{"formula": "beta-N4Si3", "sg": "#176", "case": "uniaxial [11-20] strain of +3%, laterally clamped", "xc": "PET-MAD-S 1.6 (machine-learned potential)", "energy relative to the unstrained cell [meV/atom]": 11.40, "uniaxial stress, positive in tension [GPa]": 11.64}